DFT results

C<sub>14</sub>H<sub>9</sub>MnO<sub>7</sub> (P-1, no. 2)
functional: r2SCAN+rVV10 shifted to the HSE06 gap
refractive index at long wavelengths: 1.80
electronic permittivity: 3.24
refractive index at 589 nm: 1.86
birefringence at long wavelengths: 0.143
birefringence at 589 nm: 0.169
Abbe number: 18

rubidium nickel protactinium selenide RbNiPaSe<sub>3</sub> (Cmcm, no. 63)
functional: r2SCAN+rVV10
quadrupole coupling size (Ni): 10.6 MHz
highest NQR line (Ni): 5.30 MHz

Hf-Ni-Rh-Pt compound HfNiRhPt (Pmmm, no. 47)
functional: r2SCAN
site moments (Hf): -0.06 μB
site moments (Ni): 0.53 μB
site moments (Rh): 0.21 μB
site moments (Pt): 0.10 μB

calcium aluminum antimonide Ca<sub>3</sub>AlSb<sub>3</sub> (Cmce, no. 64)
functional: r2SCAN
r2SCAN gap without the coupling: 0.73 eV
lab value: Ca3AlSb3 (Pnma): band gap = 0.65 eV

Mg-Cu-In compound Mg<sub>6</sub>Cu<sub>2</sub>In (Immm, no. 71)
functional: r2SCAN
resistivity times mean free path along worst axis: 18.4 ×10⁻¹⁶ Ω m²

magnesium silicide Mg<sub>9</sub>Si<sub>5</sub> (P6<sub>3</sub>/m, no. 176)
functional: r2SCAN shifted to the HSE06 gap
calculated onset above band gap: 0.95 eV
onset of direct absorption at 10 per μm: 1.36 eV
direct absorption at 589 nm: 61 per μm
efficiency of an ideal solar cell 0.5 μm thick by direct absorption: 0.4 %

C<sub>14</sub>H<sub>14</sub>O<sub>3</sub> (P2<sub>1</sub>, no. 4)
functional: r2SCAN+rVV10
mean Bader charge (C): 0.17 e
mean Bader charge (H): 0.09 e
mean Bader charge (O): -1.22 e

strontium zinc germanide SrZnGe<sub>3</sub> (I4mm, no. 107)
functional: r2SCAN
resistivity times mean free path along worst axis: 72.1 ×10⁻¹⁶ Ω m²